Computed values

CdGa2Se2Te2 [C2] by DFT-r2SCAN → lattice constant a 8.396 Å, lattice constant b 11.26 Å, lattice constant c 5.983 Å
(10-10)-oriented Al3Sc2Zn surface [P6_3/mmc], 13.8 Å film by r2SCAN+rVV10 → work function 3.7 eV
Nb4Pd3Pt9 [Cm] by optB88-vdW (remark: doubtful: it includes the strain energy of another functional's geometry) → energy of mixing from NbPt3 and NbPd3 in the Pmmn structure -16.79 meV/atom
GaMgS4Y [Imma], neutral V_S center (next to 1 Ga, 1 Mg and 2 Y), 28-atom cell by DFT-r2SCAN → median energy of the optical transitions 5.794 eV
Al2Mn2PS13Y6 [P1] by GW (G0W0 from HSE06) (remark: not the ground state; doubtful) → calculated widest gap near the Fermi level 1.421 eV, calculated gap between filled and empty levels 1.232 eV
Sr2ZnPAs, (100) film, about 14 Å thick (on the ordered crystal's own axes), with Bi for the outermost P by DFT-PBEsol → work function 3.4 eV
F6Fr3Ir [Fm-3m], neutral V_F center, 30-atom cell by DFT-r2SCAN → net spin moment of the cell 1 μB
Pt4Cu [I4/m], (100) surface, 9.1 Å film by r2SCAN+rVV10 → surface energy 2.8 J/m²
O4TaV [I4_1md], Hf_Ta center, 1 in 6 by revM11 → net spin moment of the cell 11 μB, largest spin moment on one atom 1.888 μB
(11-20)-oriented AsHgP surface [R3m], 7.0 Å film by DFT-HSE06 → calculated band gap 0.4 eV
SrTa2O6 [P-31m], (11-20) surface, 5.3 Å film by DFT-PBEsol → ionization energy 6.7 eV
(110)-oriented AlMn5Nb4 surface [P4/mmm], 4.3 Å film by DFT-PBEsol → surface energy 2.4 J/m²
Sm2SbO2 [I4/mmm], (101) surface, 3.7 Å film by DFT-PBEsol → mean distance to the nearest neighbour 2.383 Å, distance between the film's outermost nuclei 2.041 Å, shortest distance between two atoms 2.183 Å
PdPt3P2Te6 [C2/m] by DFT-PBEsol → volume 22 Å³ per atom
Nb5Pd2 [I4/mmm], neutral Pd_Nb center (next to 9 Nb and 5 Pd), 35-atom cell by HSEsol → density of states within about 0.4 eV of the Fermi level 0.734 states/eV per atom
GeIrMg [P-62m], Al_Ge center (next to 3 Ir and 6 Mg), 1 in 9 by DFT-r2SCAN → lattice constant a 6.606 Å, lattice constant c 3.787 Å, mean distance from the doped site to its 9 nearest neighbours 2.676 Å, change in volume per atom 0.066 %